First-principles data

## bcc molybdenum, substitutional zirconium impurity, sublattice concentration 1/32
hybrid DFT (HSE06) results
N(E) within ~0.4 eV of EF: 0.454 states/eV per atom